ScBiNi2O6 [C2] by PBE+U → highest spin moment of any atom 1.770 μ_B
RbFeTi3O8 [Cm] by PBE+U → highest spin moment of any atom 4.280 μ_B
Cr₃As₂Sb [Pm] by DFT-PBE → highest spin moment of any atom 2.700 μ_B
MgNi₃Zn₃O₈ [R3̄m] by DFT-r2SCAN → highest spin moment of any atom 1.350 μ_B